Simulation summary

formula & symmetry & system & functional & remark & result \\
\hline
Ti4Ta3NbC8 & C2/m & P_C defect (site 2 of 4), 12.5% P substitution & HSEsol & - & DOS within ~0.4 eV of EF 0.279 states/eV per atom \\
YScAgCu & P4mm & Cd_Cu defect, 1-in-8 replacement & LDA & doubtful: it includes the strain energy of another functional's geometry & energy of substitution -0.09 eV \\
AgCuGa2TeSe3 & P1 & - & PBEsol & - & cell volume per atom 24.1 A^3/atom \\
ZrRhGa & Amm2 & - & LAK & - & DOS within ~0.4 eV of EF 0.606 states/eV per atom \\
vacancy-ordered double perovskite cesium hexabromostannate(IV) & - & (111) surface plane, 18.7 Å slab & PBEsol & - & ionization energy 6.24 eV \\
wurtzite ZnS & P63mc & Hf substituting for Zn, 1 in 18 & r2SCAN+D3(BJ) & doubtful: the moment doesn't fit the electron count, so bands are partly filled on this k-mesh & net spin magnetization integrated over the cell 1.75 Bohr magnetons; largest single-site spin moment (m_max) 0.753 Bohr magnetons \\
cinnabar-type HgSe & P3221 & Re substituting for Hg, 1 in 12 & r2SCAN+rVV10 & doubtful: the moment doesn't fit the electron count, so bands are partly filled on this k-mesh & net spin magnetization integrated over the cell 1.111 Bohr magnetons; largest single-site spin moment (m_max) 0.874 Bohr magnetons \\
CaAuAs & P63mc & - & PBEsol & - & cell volume per atom 21.8 A^3/atom \\
BaWO4 & P21/m & N substituting for O (site 2 of 3), 1 in 16 & DD-r2SCANH & - & calculated electronic gap between occupied and empty levels 2.484 eV; net spin magnetization integrated over the cell 1 Bohr magnetons; largest single-site spin moment (m_max) 0.551 Bohr magnetons \\
BeGeSb2 & I-42d & (110) surface plane, 10.3 Å slab & r2SCAN+D3(BJ) & - & electron affinity χ 4.67 eV \\
FeNiSe4 & C2/m & sheet, 1 layer & rMS-RPBEl & - & work function φ 5.11 eV \\
BeCdHgTe3 & Cm & (010) surface plane, 4.3 Å slab & PBEsol & - & ionization energy 5.28 eV \\